Computed values

| Formula | Space group | Functional | Result |
|---|---|---|---|
| BiInGe₃Te₅ | R3m | r2SCAN+rVV10 | density 6.73 g/cm³; E_hull (compound itself excluded from the hull) 87 meV/atom; cohesive energy (E_coh) 3.11 eV/atom; total density of states (TDOS) at EF 0.00 per eV per atom |
| YRhTe | Pnma | r2SCAN | density 8.26 g/cm³; E_hull (compound itself excluded from the hull) 133 meV/atom; cohesive energy (E_coh) 5.06 eV/atom; total density of states (TDOS) at EF 0.12 per eV per atom |
| CsBi₂F₇ | Fm3̄m | r2SCAN | density 6.05 g/cm³; E_hull (compound itself excluded from the hull) 344 meV/atom; cohesive energy (E_coh) 3.49 eV/atom |
| RhI2Cl | C2/m | r2SCAN+rVV10 | density 5.50 g/cm³; E_hull (compound itself excluded from the hull) 13 meV/atom; cohesive energy (E_coh) 3.05 eV/atom |
| Ca₂NiWO₆ | P2₁/c | r2SCAN | density 6.09 g/cm³; E_hull (compound itself excluded from the hull) -8 meV/atom; cohesive energy (E_coh) 6.02 eV/atom |
| Li2RhP | P63/mmc | r2SCAN | density 4.44 g/cm³; E_hull (compound itself excluded from the hull) 108 meV/atom; cohesive energy (E_coh) 3.66 eV/atom; total density of states (TDOS) at EF 0.52 per eV per atom |
| Hf₂NSe₂ | P3̄m1 | r2SCAN+rVV10 | density 9.40 g/cm³; E_hull (compound itself excluded from the hull) 158 meV/atom; cohesive energy (E_coh) 6.29 eV/atom; total density of states (TDOS) at EF 0.23 per eV per atom |
| TlHgF₃ | Pm3̄m | r2SCAN | density 8.27 g/cm³; cohesive energy (E_coh) 2.74 eV/atom |
| Mn2FeCl6 | Pnnm | r2SCAN+U+rVV10 | density 3.24 g/cm³; E_hull (compound itself excluded from the hull) 11 meV/atom |
| VMoNi₄ | Pmmm | r2SCAN | density 9.12 g/cm³; cohesive energy (E_coh) 4.95 eV/atom; total density of states (TDOS) at EF 0.75 per eV per atom |
| CuMoCl4 | R-3 | r2SCAN+rVV10 | density 3.42 g/cm³; cohesive energy (E_coh) 3.54 eV/atom |
| LaNi₃Zn₂ | P6/mmm | r2SCAN | density 8.10 g/cm³; E_hull (compound itself excluded from the hull) 30 meV/atom; cohesive energy (E_coh) 3.81 eV/atom; total density of states (TDOS) at EF 0.47 per eV per atom |
| Rb₂HgPdCl₆ | I4/m | r2SCAN+rVV10 | density 4.13 g/cm³; E_hull (compound itself excluded from the hull) 13 meV/atom; cohesive energy (E_coh) 2.90 eV/atom |
| CdBrF | Pmmn | r2SCAN+rVV10 | density 5.16 g/cm³; E_hull (compound itself excluded from the hull) 63 meV/atom; cohesive energy (E_coh) 2.96 eV/atom |
| MnSiO₄ | Cmmm | r2SCAN+U | density 4.78 g/cm³; E_hull (compound itself excluded from the hull) 91 meV/atom |
| Zn4FeO5 | Aem2 | r2SCAN+U | density 5.32 g/cm³; E_hull (compound itself excluded from the hull) 66 meV/atom |